First-principles data

According to DFT (LDA), Hf2CuH2 (space group I4/mmm) has an energy of formation of -0.45 eV/atom.
According to DFT-r2SCAN, LaInCN2O2 (space group P3m1) (on the lattice of LaYCN2O2) (remark: without LO-TO splitting) has a top optical phonon of 2068 cm-1.
According to r²SCAN+SOC, LuIn (space group P4/mmm) has a density of states within about 0.4 eV of the Fermi level of 0.651 states/eV per atom.
At the optB88-vdW level, CaPdZn (space group Imma) shows a density of states within about 0.2 eV of the Fermi level of 0.549 states/eV per atom.
According to DFT (LDA), Hf5Zr3O4 (space group Cm) (remark: doubtful: it includes the strain energy of another functional's geometry) has an energy of formation of -2.08 eV/atom.
At the SevenNet-l3i5 (machine-learned potential) level, MgBeCu2F8 (space group P-1) shows a shear modulus (Hill average) of 35.39 GPa, a Young's modulus (Hill average) of 92.50 GPa, a highest zone-centre vibration of the computed cell of 551.7 cm⁻¹, a Poisson's ratio (Hill average) of 0.307, a longitudinal speed of sound in a polycrystal of 5.591 km/s and a transverse speed of sound in a polycrystal of 2.952 km/s.
At the HSEsol level, infinite-layer SrCuO2 (+1.5% uniaxial strain along [100]) shows a lowest optical phonon at the zone centre (negative if imaginary) of 156.2 cm⁻¹.
At the DFT-PBEsol level, AlScIn2N4 (space group C2/m) shows a bulk modulus of 200 GPa.